{"formula": "tetragonal perovskite barium titanate", "case": "Sc atom occupying a Ti lattice site (Sc_Ti), sublattice concentration 1/8", "xc": "r2SCAN+D3(BJ)", "largest on-site spin moment [Bohr magnetons]": 0.073}
{"formula": "VMg2Br6", "sg": "C2/m, No. 12", "case": "two-dimensional crystal, 1L nanosheet", "xc": "DFT-LDA", "largest on-site spin moment [Bohr magnetons]": 2.536}
{"formula": "La2FePdO6", "sg": "R-3", "case": "(11-20) surface, 5.6 Å film", "xc": "r2SCAN meta-GGA", "remark": "not the ground state", "largest on-site spin moment [Bohr magnetons]": 3.041}
{"formula": "Pt3MnO8", "sg": "R-3m, No. 166", "case": "two-dimensional crystal, 2L", "xc": "r2SCAN meta-GGA", "remark": "not the ground state", "largest on-site spin moment [Bohr magnetons]": 2.973}
{"formula": "Ca3PBr3", "sg": "Pm-3m, No. 221", "case": "Cu atom occupying a Ca lattice site (Cu_Ca), Cu doping level: 4.76%", "xc": "r2SCAN meta-GGA", "remark": "doubtful: differences from other cells or methods may come from unequal k-meshes, smearings or other settings", "largest on-site spin moment [Bohr magnetons]": 0.598}
{"formula": "MoMnAs", "case": "(110) film, about 8 Å thick (on the ordered crystal's own axes)", "xc": "DFT (PBEsol)", "largest on-site spin moment [Bohr magnetons]": 1.186}
{"formula": "InMoO4", "sg": "P21/c, No. 14", "xc": "DFT (PBEsol)", "remark": "doubtful: differences from other cells or methods may come from unequal k-meshes, smearings or other settings", "largest on-site spin moment [Bohr magnetons]": 0.565}
{"formula": "MnTiHfBa3O9", "sg": "P3m1, No. 156", "xc": "PBEsol+SOC", "largest on-site spin moment [Bohr magnetons]": 2.632, "maximum on-site orbital magnetic moment (absolute value) [Bohr magnetons]": 0.025, "mixing energy relative to Ba3Hf2MnO9 and Ba3Ti2MnO9 in the P-3m1 structure [meV per atom]": 0.865}
{"formula": "VZnSc2O6", "sg": "P1, No. 1", "xc": "r2SCAN meta-GGA", "largest on-site spin moment [Bohr magnetons]": 0.800}
{"formula": "A-type gadolinium oxide", "xc": "EV93", "largest on-site spin moment [Bohr magnetons]": 6.751}
{"formula": "Sr2RhCuO6", "case": "(100) film, about 10 Å thick, with C for the outermost O", "xc": "DFT (PBEsol)", "largest on-site spin moment [Bohr magnetons]": 0.934}
{"formula": "MnMg3O4", "sg": "I4/mmm, No. 139", "xc": "HSE12", "remark": "not the ground state", "largest on-site spin moment [Bohr magnetons]": 4.404}
{"formula": "FeLa2BaS5", "sg": "I4/mcm, No. 140", "xc": "DFT (PBEsol)", "remark": "doubtful: it relaxed to a cell whose proportions differ from the given one's by over 8%", "largest on-site spin moment [Bohr magnetons]": 3.013}
{"formula": "CuZn2P2O8", "sg": "P-1", "xc": "PBEsol+U", "largest on-site spin moment [Bohr magnetons]": 0.683}
{"formula": "FeTl2LiF6", "sg": "Fm-3m, No. 225", "xc": "TASK", "largest on-site spin moment [Bohr magnetons]": 4.368}
{"formula": "ordered VPtS1.5Se2.5", "sg": "P1, No. 1", "xc": "BEEF-vdW", "largest on-site spin moment [Bohr magnetons]": 1.124}